{"compound": "PbSiF6", "space_group": "R-3m", "method": "DFT (r2SCAN)", "mean net atomic charge of Pb from Bader analysis [e]": 1.72, "mean net atomic charge of Si from Bader analysis [e]": 3.41, "mean net atomic charge of F from Bader analysis [e]": -0.86}
{"compound": "Cm2SeF4", "space_group": "R-3m, No. 166", "method": "DFT (r2SCAN)", "mean net Bader charge per curium atom [e]": 2.21, "mean net atomic charge of Se from Bader analysis [e]": -1.24, "mean net atomic charge of F from Bader analysis [e]": -0.80}
{"compound": "SrPdAgAs2", "space_group": "P4/nmm, No. 129", "method": "DFT (r2SCAN)", "mean net atomic charge of Sr from Bader analysis [e]": 1.45, "mean net atomic charge of Pd from Bader analysis [e]": -0.43, "mean net atomic charge of Ag from Bader analysis [e]": -0.03, "mean net atomic charge of As from Bader analysis [e]": -0.50}
{"compound": "Na2CuMnF8", "space_group": "Cmmm, No. 65", "method": "r2SCAN+U", "mean net atomic charge of Na from Bader analysis [e]": 0.91, "mean net atomic charge of Cu from Bader analysis [e]": 1.45, "mean net atomic charge of Mn from Bader analysis [e]": 2.28, "mean net atomic charge of F from Bader analysis [e]": -0.69}
{"compound": "monazite-type praseodymium orthovanadate", "method": "DFT (r2SCAN)", "mean net atomic charge of Pr from Bader analysis [e]": 2.33, "mean net atomic charge of V from Bader analysis [e]": 2.25, "mean net atomic charge of O from Bader analysis [e]": -1.15}
{"compound": "Mg2TeSe", "space_group": "R-3m, No. 166", "method": "DFT (r2SCAN)", "mean net atomic charge of Mg from Bader analysis [e]": 1.67, "mean net atomic charge of Te from Bader analysis [e]": -1.64, "mean net atomic charge of Se from Bader analysis [e]": -1.70}
{"compound": "Sr2PtZn3", "space_group": "Fmmm, No. 69", "method": "DFT (r2SCAN)", "mean net atomic charge of Sr from Bader analysis [e]": 1.37, "mean net atomic charge of Pt from Bader analysis [e]": -1.51, "mean net atomic charge of Zn from Bader analysis [e]": -0.41}
{"compound": "C19H13ClN2O2", "space_group": "P-1, No. 2", "method": "r2SCAN+rVV10", "mean net atomic charge of C from Bader analysis [e]": 0.18, "mean net atomic charge of H from Bader analysis [e]": 0.08, "mean net atomic charge of O from Bader analysis [e]": -1.20, "mean net atomic charge of N from Bader analysis [e]": -0.86, "mean net atomic charge of Cl from Bader analysis [e]": -0.28}
{"compound": "La3Al2", "space_group": "Immm, No. 71", "method": "DFT (r2SCAN)", "mean net atomic charge of La from Bader analysis [e]": 0.89, "mean net atomic charge of Al from Bader analysis [e]": -1.33}
{"compound": "Rb2CaPbBi2", "space_group": "Ibam", "method": "r2SCAN+rVV10", "mean net atomic charge of Rb from Bader analysis [e]": 0.73, "mean net atomic charge of Ca from Bader analysis [e]": 1.34, "mean net atomic charge of Pb from Bader analysis [e]": 0.10, "mean net atomic charge of Bi from Bader analysis [e]": -1.45}
{"compound": "Lu3PO3", "space_group": "C2/m", "method": "DFT (r2SCAN)", "mean net atomic charge of Lu from Bader analysis [e]": 2.07, "mean net atomic charge of P from Bader analysis [e]": -1.89, "mean net atomic charge of O from Bader analysis [e]": -1.44}
{"compound": "NaLiLa2Ti4O12", "space_group": "P1, No. 1", "method": "DFT (r2SCAN)", "mean net atomic charge of Na from Bader analysis [e]": 0.89, "mean net atomic charge of Li from Bader analysis [e]": 0.92, "mean net atomic charge of La from Bader analysis [e]": 2.16, "mean net atomic charge of Ti from Bader analysis [e]": 2.32, "mean net atomic charge of O from Bader analysis [e]": -1.29}
{"compound": "Cs2KGaAs2", "space_group": "Ibam, No. 72", "method": "r2SCAN+rVV10", "mean net atomic charge of Cs from Bader analysis [e]": 0.69, "mean net atomic charge of K from Bader analysis [e]": 0.72, "mean net atomic charge of Ga from Bader analysis [e]": 0.59, "mean net atomic charge of As from Bader analysis [e]": -1.34}
{"compound": "Zr6CuGa2", "space_group": "P-62m, No. 189", "method": "DFT (r2SCAN)", "mean net atomic charge of Zr from Bader analysis [e]": 0.85, "mean net atomic charge of Cu from Bader analysis [e]": -1.85, "mean net atomic charge of Ga from Bader analysis [e]": -1.64}
{"compound": "TlPu2F8", "space_group": "C2/m, No. 12", "method": "r2SCAN+U", "mean net atomic charge of Tl from Bader analysis [e]": 0.92, "mean net atomic charge of Pu from Bader analysis [e]": 2.62, "mean net atomic charge of F from Bader analysis [e]": -0.77}
{"compound": "Co2Ti3P6TeO24", "space_group": "R3, No. 146", "method": "r2SCAN+U", "mean net atomic charge of Co from Bader analysis [e]": 1.43, "mean net atomic charge of Ti from Bader analysis [e]": 2.32, "mean net atomic charge of P from Bader analysis [e]": 3.90, "mean net atomic charge of Te from Bader analysis [e]": 2.56, "mean net atomic charge of O from Bader analysis [e]": -1.49}
{"compound": "CuScSnTe3", "space_group": "C2/m, No. 12", "method": "r2SCAN+rVV10", "mean net atomic charge of Cu from Bader analysis [e]": 0.21, "mean net atomic charge of Sc from Bader analysis [e]": 1.66, "mean net atomic charge of Sn from Bader analysis [e]": 0.79, "mean net atomic charge of Te from Bader analysis [e]": -0.89}
{"compound": "Sr2Al3O6F", "space_group": "P-1, No. 2", "method": "DFT (r2SCAN)", "mean net atomic charge of Sr from Bader analysis [e]": 1.67, "mean net atomic charge of Al from Bader analysis [e]": 2.56, "mean net atomic charge of O from Bader analysis [e]": -1.69, "mean net atomic charge of F from Bader analysis [e]": -0.86}
{"compound": "SrPdP2O7", "space_group": "Imma", "method": "DFT (r2SCAN)", "mean net atomic charge of Sr from Bader analysis [e]": 1.74, "mean net atomic charge of Pd from Bader analysis [e]": 0.95, "mean net atomic charge of P from Bader analysis [e]": 3.86, "mean net atomic charge of O from Bader analysis [e]": -1.49}
{"compound": "Hf4Rh7Ge6", "space_group": "Im-3m, No. 229", "method": "DFT (r2SCAN)", "mean net atomic charge of Hf from Bader analysis [e]": 1.81, "mean net atomic charge of Rh from Bader analysis [e]": -0.84, "mean net atomic charge of Ge from Bader analysis [e]": -0.22}
{"compound": "Na4PtO4", "space_group": "C2/m", "method": "DFT (r2SCAN)", "mean net atomic charge of Na from Bader analysis [e]": 0.86, "mean net atomic charge of Pt from Bader analysis [e]": 1.12, "mean net atomic charge of O from Bader analysis [e]": -1.14}
{"compound": "C24H18N4", "space_group": "P-1, No. 2", "method": "r2SCAN+rVV10", "mean net atomic charge of C from Bader analysis [e]": 0.12, "mean net atomic charge of H from Bader analysis [e]": 0.07, "mean net atomic charge of N from Bader analysis [e]": -1.05}
{"compound": "C5H8O4", "space_group": "C2/c, No. 15", "method": "r2SCAN+rVV10", "mean net atomic charge of C from Bader analysis [e]": 0.67, "mean net atomic charge of H from Bader analysis [e]": 0.20, "mean net atomic charge of O from Bader analysis [e]": -1.25}
{"compound": "C12H17ClN2OS", "space_group": "P-1, No. 2", "method": "r2SCAN+rVV10", "mean net atomic charge of C from Bader analysis [e]": 0.18, "mean net atomic charge of H from Bader analysis [e]": 0.13, "mean net atomic charge of O from Bader analysis [e]": -1.23, "mean net atomic charge of N from Bader analysis [e]": -1.32, "mean net atomic charge of S from Bader analysis [e]": 0.22, "mean net atomic charge of Cl from Bader analysis [e]": -0.76}
{"compound": "Ba2Pt3Ge5", "space_group": "Ibam, No. 72", "method": "DFT (r2SCAN)", "mean net atomic charge of Ba from Bader analysis [e]": 1.27, "mean net atomic charge of Pt from Bader analysis [e]": -1.01, "mean net atomic charge of Ge from Bader analysis [e]": 0.10}
{"compound": "KBaFeF6", "space_group": "P312, No. 149", "method": "r2SCAN+U", "mean net atomic charge of K from Bader analysis [e]": 0.89, "mean net atomic charge of Ba from Bader analysis [e]": 1.76, "mean net atomic charge of Fe from Bader analysis [e]": 2.14, "mean net atomic charge of F from Bader analysis [e]": -0.80}
{"compound": "Cs3CePa3Se8", "space_group": "R-3m, No. 166", "method": "r2SCAN+rVV10", "mean net atomic charge of Cs from Bader analysis [e]": 0.78, "mean net atomic charge of Ce from Bader analysis [e]": 1.75, "mean net atomic charge of Pa from Bader analysis [e]": 1.98, "mean net atomic charge of Se from Bader analysis [e]": -1.25}
{"compound": "V11Rh", "space_group": "Immm, No. 71", "method": "DFT (r2SCAN)", "mean net atomic charge of V from Bader analysis [e]": 0.17, "mean net atomic charge of Rh from Bader analysis [e]": -1.84}
{"compound": "Mn3Fe2V(PO4)6", "space_group": "P1, No. 1", "method": "r2SCAN+U", "mean net atomic charge of Mn from Bader analysis [e]": 2.04, "mean net atomic charge of Fe from Bader analysis [e]": 1.58, "mean net atomic charge of V from Bader analysis [e]": 2.33, "mean net atomic charge of P from Bader analysis [e]": 3.90, "mean net atomic charge of O from Bader analysis [e]": -1.46}
{"compound": "C4H12O3Si", "space_group": "P21/c, No. 14", "method": "r2SCAN+rVV10", "mean net atomic charge of H from Bader analysis [e]": 0.18, "mean net atomic charge of Si from Bader analysis [e]": 2.90, "mean net atomic charge of C from Bader analysis [e]": -0.37, "mean net atomic charge of O from Bader analysis [e]": -1.19}
{"compound": "Ca2MgZn3Si4", "space_group": "P-4m2, No. 115", "method": "DFT (r2SCAN)", "mean net atomic charge of Ca from Bader analysis [e]": 1.41, "mean net atomic charge of Mg from Bader analysis [e]": 1.57, "mean net atomic charge of Zn from Bader analysis [e]": -0.11, "mean net atomic charge of Si from Bader analysis [e]": -1.02}
{"compound": "SrMgNiZn2", "space_group": "Imm2, No. 44", "method": "DFT (r2SCAN)", "mean net atomic charge of Sr from Bader analysis [e]": 1.33, "mean net atomic charge of Mg from Bader analysis [e]": 1.38, "mean net atomic charge of Ni from Bader analysis [e]": -1.26, "mean net atomic charge of Zn from Bader analysis [e]": -0.73}